Task: estimate the DFT (PBEsol) result for PdNiGeSi(110) [Pmm2] (thickness t = 7.1 Å) (remark: doubtful: it includes the strain energy of another functional's geometry).
Answer: surface energy 0.9 J/m2

Task: estimate the LDA+U result for the (100) surface of ZrTiO4 [Pmma] (7.8 Å film) (remark: doubtful: it includes the strain energy of another functional's geometry).
Answer: surface energy 1.1 J/m2

Task: estimate the DFT (PBE) result for HfMoN₂(11-20) [P-6m2] (thickness t = 4.4 Å) (remark: doubtful: it includes the strain energy of another functional's geometry).
Answer: surface energy 2.4 J/m2

Task: estimate the MACE-MPA-0+D3(BJ) (machine-learned potential) result for the (001) facet of karrooite (MgTi₂O₅) [Cmcm] (thickness t = 5.1 Å).
Answer: surface energy 1.5 J/m2

Task: estimate the EAM (force field) result for TaW(100) [Cmmm] (thickness t = 11.3 Å).
Answer: surface energy 2.6 J/m2

Q: What does WC give for MoPt2-type VNi₂(001) (thickness t = 3.8 Å)?
A: The surface energy is 3.5 J/m2.

Task: estimate the DFT (PBE) result for orthorhombic Cd₂SnO₄(010) (thickness t = 5.0 Å) (remark: doubtful: it includes the strain energy of another functional's geometry).
Answer: surface energy 0.9 J/m2

Q: What does DFT (r2SCAN) give for CdHgZnTe₃(010) [Imm2] (thickness t = 9.0 Å)?
A: The surface energy is 0.2 J/m2.

Task: estimate the DFT (r2SCAN) result for IrPtSi₂(010) [P2₁/m] (thickness t = 5.3 Å) (remark: doubtful: it includes the strain energy of another functional's geometry).
Answer: surface energy 2.0 J/m2

Q: What does DFT (PBEsol) give for ZrVC₂(11-20) [R-3m] (thickness t = 6.2 Å)?
A: The surface energy is 3.0 J/m2.

Task: estimate the DFT (PBE) result for AgCuNiSn(110) [F-43m] (thickness t = 8.9 Å).
Answer: surface energy 0.7 J/m2

Q: What does DFT (PBE) give for Na₂TaNbO₆(11-20) [R-3] (thickness t = 11.1 Å)?
A: The surface energy is 0.8 J/m2.